Simulation summary

With PBEsol on HSE06 geometries, we obtain for a complex of sulfur incorporated on the nitrogen sublattice and a nitrogen-site vacancy in 2H-AlN (charge -1, spin 1/2, about C1 symmetry, nucleus: Al with 3 N at 1.93 to 1.95 Å, 2.91 Å from the atom with the most spin) an e²qQ/h of ²⁷Al of -4.60 MHz and a Voronoi spin population of the atom of 0.137 electrons. Calculations on Cr on Al's site in alpha-Al2O3 in R-3c (charge -1, spin 2, about C1 symmetry, nucleus: Al with 6 O at 1.81 to 1.99 Å, 3.2 Å from the atom with the most spin) with DD-PBE0 on HSE06 geometries yield an e²qQ/h of ²⁷Al of -3.47 MHz and a Voronoi spin population of the atom of 0.003 electrons. Calculations on Al on Si's site next to a vacancy of O in HfSiO4 in I41/amd (charge 0, spin 1/2, about Cs symmetry, nucleus: Al with 3 O at 1.72 Å, part of the defect and with the most spin) with DD-PBE0 on HSE06 geometries yield an e²qQ/h of ²⁷Al of 13.5 MHz and a Voronoi spin population of the atom of 0.414 electrons.